When a substitutional sulfur atom paired with hydrogen in an interstitial position in diamond (carbon) (charge 0, spin 1/2, about Cs symmetry, nucleus: C with 4 C at 1.53 to 1.56 Å, 3.06 Å from the atom with the most spin, mean of 2 alike) is calculated with DD-PBE0 on HSE06 geometries, the ¹³C isotropic hyperfine parameter a_iso is 37.9 MHz, the b(¹³C) (where A∥ = a + 2b) is 0.76 MHz and the atomic spin population (Voronoi partitioning) is 0.009 electrons.

When Al on Si's site next to Si on C's site in 4H-SiC (P63mc) (4H polytype, charge 0, spin 1/2, on the quasi-cubic site of C and the quasi-cubic site of Si, about C3v symmetry, nucleus: C with 4 Si at 1.92 to 1.93 Å, 4.9 Å from the atom with the most spin) is calculated with DD-PBE0 on HSE06 geometries, the ¹³C isotropic hyperfine parameter a_iso is 12.6 MHz, the b(¹³C) (where A∥ = a + 2b) is 0.21 MHz and the atomic spin population (Voronoi partitioning) is 0.002 electrons.